Calculated properties

- Y₄RuPt₃ in #123: hybrid DFT (HSE06) average DOS within approximately ±0.4 eV of the Fermi level 0.373 states/eV per atom
- Mg₂Zn₄SSe₅ in #156, neutral zinc-on-magnesium antisite defect (site 1 of 2), 48 atoms per supercell: B3LYP+SOC calculated widest gap in the density of states around E_F 2.770 eV, calculated energy gap between occupied and unoccupied states 2.770 eV
- KRhSe₂(101̄0) surface in #164, 9.9 Å slab: hybrid DFT (HSE06) valence band maximum below the vacuum level 4.63 eV
- Mg₄Y₃Cu₂, (001) surface slab, ca. 8 Å thick, in the ordered crystal's own setting, outermost Y sites occupied by Lu: DFT (PBEsol) calculated band gap E_g 0.00 eV
- Sc4PdNi3 in R-3m, Au substituting for Pd, 1 in 4: HSE03 average DOS within approximately ±0.4 eV of the Fermi level 0.563 states/eV per atom
- BaGeAs₂(110) surface in #122, 15.8 Å slab: GAM calculated smallest valence-to-conduction band gap at the same k-point 0.951 eV
- Ti₄Pd₄Zn(001) surface in #139, 7.6 Å slab: DFT (r2SCAN) mean distance to the closest neighbouring atom 2.661 Å, film thickness (nucleus to nucleus) 5.719 Å, closest atom–atom distance 2.631 Å
- Sc3CoAg2 in Cmmm, neutral Sc vacancy (14-fold site), 36-atom cell, from the pure elements: hybrid DFT (HSE06) (remark: doubtful: it includes the strain energy of another functional's geometry) ΔE_f 1.28 eV
- InSiS₃, neutral silicon-on-indium antisite defect in a sheet, 30 atoms per supercell: HSE12 (remark: doubtful) valence band maximum below the vacuum level 5.27 eV
- PtTa2S2Se4, sheet: DFT (PBEsol) average DOS within approximately ±0.4 eV of the Fermi level 0.168 states/eV per atom
- Cu3Au-type MnPt₃, lead substituting for manganese, sublattice concentration 1/8: PET-OMat-S (machine-learned potential) ΔE_sub 1.44 eV
- TiNiSi₂(101) surface in #129, 9.8 Å slab: r2SCAN+rVV10 vacuum work function 4.95 eV